Task: estimate the rev-vdW-DF2 result for W2V2SeTe7 (P3m1).
Answer: net magnetization 0.14 μB/atom